According to r2SCAN, monoclinic Mn2PI (#8) (-3% strain applied along the [100] axis) has a magnetic moment of 0.0 μB per atom.
According to PBE, Cu2AlSn (P-6m2) has a mean Fermi velocity of 10.88 10⁵ m/s.
According to PBEsol, tetragonal ordered Hf0.5Zr0.5N (#123) (ε_biax = +3% in the (100) plane) has a volume of 12 Å³ per atom.
According to PET-MAD-S 1.6 (machine-learned potential), PbSiCSn (P3m1) has a shear modulus (Hill average) of 11.75 GPa, a Young's modulus (Hill average) of 33.09 GPa, an elastic constant C11 of 92.36 GPa, an elastic constant C12 of 32.98 GPa, an elastic constant C13 of 48.87 GPa and an elastic constant C33 of 95.24 GPa.